First-principles data

activated complex in the gas-phase reaction between H$_2$O and Si(NH$_2$)$_4$ yielding NH$_3$ and Si(OH)(NH$_2$)$_3$, singlet path; second reactant: a molecular model of an amino group; surface modeled: silicon nitride / ωB97X-D3(BJ) / r(Si–O) for the bond being formed 2.12 Å / Mayer bond order of the forming Si-O bond 0.55
KNb$_4$O$_5$F in P4/mmm, after r2SCAN structural relaxation / r2SCAN with spin–orbit coupling / average Fermi velocity 4.71 ×10⁵ m/s